Formula  Symmetry  Functional  Cell volume per atom [Å³ per atom]
Hf2Si3As  Cmcm  r²SCAN  16.9
Mg6MnO8  #63  HSE06  9.7
Ca2AlTaO6  P21/c  r²SCAN  11.1
Zr5TlC4Sb  #160  r²SCAN  16.3